{"formula": "C₂₂H₂₀N₆NiS₄", "sg": "No. 2", "xc": "r2SCAN+rVV10", "electron effective mass m* [m0]": 5.60}
{"formula": "Li₇TaO₆", "sg": "No. 146", "xc": "DFT (r2SCAN)", "electron effective mass m* [m0]": 4.00}
{"formula": "Ca3GeO4Cl2", "sg": "Pnma", "xc": "DFT (r2SCAN)", "electron effective mass m* [m0]": 0.47}
{"formula": "LiAcBiH", "sg": "No. 156", "xc": "DFT (r2SCAN)", "electron effective mass m* [m0]": 0.33}
{"formula": "RbOsO₄F", "sg": "No. 12", "xc": "DFT (r2SCAN)", "electron effective mass m* [m0]": 29.00}
{"formula": "GaAsO4", "sg": "I-4", "xc": "DFT (r2SCAN)", "electron effective mass m* [m0]": 0.51}
{"formula": "CeCd₂MnO₆", "sg": "No. 14", "xc": "r2SCAN+U", "electron effective mass m* [m0]": 12.00}
{"formula": "Ba₂InTe₄", "sg": "No. 2", "xc": "r2SCAN+rVV10", "electron effective mass m* [m0]": 0.61}
{"formula": "C₂₄H₂₂Mn₃N₂₈", "sg": "No. 5", "xc": "r2SCAN+rVV10", "electron effective mass m* [m0]": 14.00}
{"formula": "Cd3(SeO3)2Cl2", "sg": "C2/m", "xc": "DFT (r2SCAN)", "electron effective mass m* [m0]": 0.70}
{"formula": "RbMnI₃", "sg": "No. 2", "xc": "r2SCAN+U+rVV10", "electron effective mass m* [m0]": 20.00}
{"formula": "Li₂C₅O₅·2H₂O", "sg": "No. 15", "xc": "r2SCAN+rVV10", "electron effective mass m* [m0]": 8.90}
{"formula": "FrSrAsO₄", "sg": "No. 11", "xc": "DFT (r2SCAN)", "electron effective mass m* [m0]": 0.42}
{"formula": "LiCuF₃", "sg": "No. 9", "xc": "DFT (r2SCAN)", "electron effective mass m* [m0]": 16.00}
{"formula": "pyrochlore Tm₂Mn₂O₇", "xc": "r2SCAN+U", "electron effective mass m* [m0]": 1.00}
{"formula": "Li4CaN2", "sg": "I41/amd", "xc": "DFT (r2SCAN)", "electron effective mass m* [m0]": 0.34}
{"formula": "Sc3GaTe6", "sg": "Cmc21", "xc": "r2SCAN+rVV10", "electron effective mass m* [m0]": 0.79}
{"formula": "C13H14BrNO3", "sg": "C2", "xc": "r2SCAN+rVV10", "electron effective mass m* [m0]": 3.40}
{"formula": "RbLiBeH4", "sg": "P21/m", "xc": "DFT (r2SCAN)", "electron effective mass m* [m0]": 1.20}
{"formula": "NaCuInCl6", "sg": "C2", "xc": "r2SCAN+rVV10", "electron effective mass m* [m0]": 16.00}
{"formula": "Sr2NiPaO6", "sg": "C2/m", "xc": "r2SCAN+U", "electron effective mass m* [m0]": 0.70}
{"formula": "K2PtIn2O6", "sg": "C2/m", "xc": "DFT (r2SCAN)", "electron effective mass m* [m0]": 0.45}
{"formula": "KCoCdH6", "sg": "P312", "xc": "DFT (r2SCAN)", "electron effective mass m* [m0]": 1.30}
{"formula": "K₃NaRe₂O₉", "sg": "No. 194", "xc": "DFT (r2SCAN)", "electron effective mass m* [m0]": 3.10}